First-principles data

C4H8CoO7 (P-1, #2) by r²SCAN+U+rVV10 => Curie–Weiss θ 2.0 K
CaCu5P2 (Immm) by DFT-r2SCAN => compression modulus 114 GPa
C6H18N2O10Te2V2 (P2_1/c, #14) by r²SCAN+U+rVV10 => first-neighbor distance r(N–H) 1.05 Å, first-neighbor distance r(H–C) 1.09 Å, first-neighbor distance r(V–O) 1.63 Å, first-neighbor distance r(H–O) 1.78 Å, first-neighbor distance r(O–Te) 1.90 Å
Pd3Pt4In2 (C2/m, #12) by DFT-r2SCAN => absorption cross section per particle volume (C_abs/V) for a small sphere immersed in water, 400 to 700 nm 17 μm²/μm³, absorption cross section per particle volume (C_abs/V) for a small sphere immersed in water, 700 to 1350 nm 3.9 μm²/μm³
Cs2ZrO3 (Cmcm, #63) by DFT-r2SCAN => average Bader charge of Cs 0.83 e, average Bader charge of Zr 2.49 e, average Bader charge of O -1.38 e
Ce2Ta2O7Cl2 (C2/m, #12) by r²SCAN+U => magnitude of the spin contribution to the cerium magnetic moment in the presence of SOC 0.92 Bohr magnetons
Zr4CoPt (P4/mcc, #124) by DFT-r2SCAN => magnetization M 0.00 Bohr magnetons per atom
C16H11NO3 (P-1, #2) by r²SCAN+rVV10 => enthalpy of formation -0.16 eV atom⁻¹
Cs2AmF6 (P-3m1, #164) by DFT-r2SCAN => magnetization M 0.56 Bohr magnetons per atom
Ag2Ga2Bi (P4/mbm) by DFT-r2SCAN => Ag 4d PDOS at E_F (states/eV/Ag atom) 0.059, Ga 4s PDOS at E_F (states/eV/Ga atom) 0.13, Ga 4p PDOS at E_F (states/eV/Ga atom) 0.34, Bi 6s PDOS at E_F (states/eV/Bi atom) 0.055, Bi 6p PDOS at E_F (states/eV/Bi atom) 0.47
CaSc3Al8 (P3m1, #156) by DFT-r2SCAN => ε′(633 nm) -0.79, imaginary dielectric function ε_2(633 nm) 25
NaBeInBr4 (P2_1/m, #11) by DFT-HSE06 => calculated E_g^dir 4.52 eV, calculated band-gap energy (incl. SOC) 3.95 eV
ZrTiC2 (R-3m, #166) by DFT-r2SCAN => number of electrons in occupied 4d states per Zr atom 2.8, number of electrons in occupied 3d states per Ti atom 2.6, number of electrons in occupied 2p states per C atom 3.3, mean energy of the filled carbon 2p states measured from the Fermi level -2.77 eV
Cu3TiS4 (I-42m, #121) by DFT-r2SCAN => magnetic moment on the sulfur atom 0.07 Bohr magnetons
RbMgUTe3 (P2_1/m, #11) by r²SCAN+rVV10 => calculated E_g 0.38 eV
LaNiRuB2 (I-4m2) by DFT-r2SCAN => R at λ = 450 nm 45 %, R at λ = 550 nm 51 %, R at λ = 633 nm 50 %, R at λ = 650 nm 49 %